Calculated properties

cubic TaNaO3 (biaxially strained by +2% in the (001) plane) was studied in r2SCAN, where its E_strain equals 15.00 meV per atom and its ⟨σ_∥⟩ (tension positive) equals 9.572 GPa. Within revPBE+D3(BJ), a sheet of Bi2Te3 is found to have a VBM depth below vacuum of 5.3 eV.